Computed values

Crystal & Symmetry & System & Functional & Defect formation energy [eV] \\
\hline
chromium fluoride Cr2F5 & C2/c & neutral chromium vacancy, site 4c at 0.25 0.25 0, Cr-rich & r2SCAN+U & 3.0 \\